## Hg₂GeSiAs₄ in I-4
r²SCAN+rVV10 results
C11: 98.9 GPa
C12: 51.0 GPa
C13: 54.1 GPa
C33: 88.5 GPa
C44: 44.2 GPa
C66: 43.1 GPa

## α-NdB₃O₆
r²SCAN results
C44: 97.0 GPa
C55: 98.2 GPa
C66: 54.7 GPa
C15: 42.7 GPa
C25: 31.8 GPa
C35: 40.3 GPa

## LaRh₄Sn₆ in I-42m
r²SCAN results
C11: 206 GPa
C12: 63.4 GPa
C13: 71.8 GPa
C33: 226 GPa
C44: 53.2 GPa
C66: 33.9 GPa

## Ca₃Ni₇B₂ in R-3m
r²SCAN results
C11: 200 GPa
C12: 72.3 GPa
C13: 65.3 GPa
C33: 224 GPa
C44: 49.5 GPa
C14: 6.9 GPa

## ScCu2As2 in P-3m1
r²SCAN results
C11: 163 GPa
C12: 66.0 GPa
C13: 82.9 GPa
C33: 134 GPa
C44: 25.3 GPa
C14: 9.7 GPa

## CaPd5In2 in Immm
r²SCAN results
remark: elastically unstable
C11: 125 GPa
C12: 72.8 GPa
C13: 84.9 GPa
C22: 144 GPa
C23: 92.6 GPa
C33: 191 GPa

## ZrRu₆Ga₅ in Cmmm
r²SCAN results
C44: 116 GPa
C55: 102 GPa
C66: 83.9 GPa

## C₇H₈N₂O₂ in P-1
r²SCAN+rVV10 results
C45: -4.5 GPa
C46: -1.0 GPa
C56: 4.2 GPa